crystal, space group, case, method, CBM effective mass [m_e]
Al3GaO6, R3, biaxially strained by +2% in the (0001) plane, DFT (PBEsol), 0.36